First-principles data

We ran r2SCAN-D4//ωB97X-D3(BJ) on the gas-phase EI fragmentation pathway IrH(CO)2 + e⁻ → Ir(CO)2 + H⁺ + 2e⁻ (remark: not checked against measurements; includes a large, rough spin-orbit shift) and found that its thermodynamic threshold energy at 0 K is 16.51 eV.

We ran CCSD(T)//ωB97X-D3(BJ) on the gas-phase dissociative ionization e⁻ + Nb(NEt2) → Nb⁺ + NEt2 + 2 e⁻ (remark: not checked against measurements; an atom's spin-orbit lowering may be too small) and found that its thermodynamic threshold energy at 0 K is 10.31 eV.

We ran PBE0-D3(BJ)//ωB97X-D3(BJ) on the gas-phase ion-pair formation e⁻ + acnac → CH3CCHC(O)CH3⁻ + NMe⁺ (rearranged) + e⁻ (parent molecule: the neutral radical of the 4-methylamino-3-penten-2-onato ligand) (remark: not checked against measurements) and found that its thermodynamic threshold energy at 0 K is 10.35 eV.

When the gas-phase dissociative ionization e⁻ + SiH3(hmds) → SiH3⁺ + hmds + 2 e⁻ (hmds: bis(trimethylsilyl)amido) is calculated with r2SCAN-D4//ωB97X-D3(BJ) (remark: not checked against measurements), the thermodynamic threshold energy at 0 K is 12.55 eV.

When the gas-phase dissociative ionization e⁻ + HfCl3(StBu) → HfCl3 + StBu⁺ (rearranged) + 2 e⁻ is calculated with PBE0-D3(BJ)//ωB97X-D3(BJ) (remark: not checked against measurements), the thermodynamic threshold energy at 0 K is 10.22 eV.

We ran r2SCAN-D4//ωB97X-D3(BJ) on the gas-phase electron-impact dissociative ionization e + W(CO)4(NH3) → W(CO)3(NH3)⁺ + CO + 2e (remark: not checked against measurements) and found that its thermodynamic threshold energy at 0 K is 9.41 eV.

When the gas-phase dissociative ionization e⁻ + [LiH]2 → LiH⁺ (as loosely held pieces) + LiH + 2 e⁻ is calculated with PBE0-D3(BJ)//ωB97X-D3(BJ) (remark: not checked against measurements), the thermodynamic threshold energy at 0 K is 9.62 eV.

When the gas-phase dissociative electron attachment e⁻ + SiHClI2 → SiHI2⁻ + Cl is calculated with ωB97M-V//ωB97X-D3(BJ) (remark: not checked against measurements), the thermodynamic threshold energy at 0 K is 1.65 eV.

We ran CCSD(T)//ωB97X-D3(BJ) on the gas-phase EI fragmentation pathway VOCl2 + e⁻ → VCl2 + O⁺ + 2e⁻ (remark: not checked against measurements; a large triples correction) and found that its thermodynamic threshold energy at 0 K is 19.57 eV.

When the electron-induced heterolytic cleavage CH3OO → OCH3⁺ + O⁻ with isomerization of the cation in the gas phase (parent molecule: methylperoxyl radical) is calculated with ωB97M-V//ωB97X-D3(BJ) (remark: not checked against measurements), the thermodynamic threshold energy at 0 K is 8.33 eV.

We ran CCSD(T)//ωB97X-D3(BJ) on the gas-phase dissociative ionization e⁻ + MoOCl(OMe) → MoCl(OMe)⁺ + O + 2 e⁻ (remark: not checked against measurements; some of this molecule's thresholds have a large triples correction) and found that its thermodynamic threshold energy at 0 K is 14.19 eV.

We ran ωB97M-V//ωB97X-D3(BJ) on the gas-phase electron-impact dissociative ionization e + Cr(PF3)2 → Cr(PF3)⁺ + PF3 + 2e (remark: not checked against measurements) and found that its thermodynamic threshold energy at 0 K is 6.25 eV.